{"compound": "Si(110) with one H on every top Si atom and 3.2 per nm² of further H added", "system": "recoil ejection of SiH3 from the surface, 1.25 nm² cell, 0 K, one simulation of a 4.1 eV kick along the outward normal to the whole SiH3 unit, which is anchored by 1 Si-Si bond and whose Si sits 0.91 Å below the top atom", "method": "r2SCAN molecular dynamics", "force pulling the SiH3 back (at 11.77 fs) [eV/Å]": 1.90, "force pulling the SiH3 back (at 22.05 fs) [eV/Å]": 1.92, "force pulling the SiH3 back (at 37.46 fs) [eV/Å]": 1.64, "force pulling the SiH3 back (at 55.54 fs) [eV/Å]": 1.38, "force pulling the SiH3 back (at 79.74 fs) [eV/Å]": 0.58}